When the band of the bend of OH bonded to B (mixed with the Si-O stretch of O bonded to B and Si; B-O stretch of O bonded to B and Si; the highest in wavenumber of 3 such; one mode per cell) at the reacting site before the step B-O-H* + Hf(NMe2)4 → B-O-Hf(NMe2)3* + HNMe2 (earlier: BCl3 binds at O-H and loses Cl as HCl, then H2O replaces the grafted group's Cl with OH, releasing HCl (twice)) on α-cristobalite SiO2(101) surface with 4.9 single silanol groups per nm² (1.6 nm² per periodic cell) is calculated with rev-vdW-DF2 (remark: not checked against measurements), the absolute IR intensity A per cell (E-field perpendicular to the surface) is 61 km/mol.